{"compound": "Mn2Ru5RhGa4", "space_group": "Cm", "method": "PBEsol", "remark": "not the ground state", "shortest bond length from Ru to its first coordination sphere [Å]": 2.521, "longest Ru–neighbour distance in the first coordination sphere [Å]": 2.997}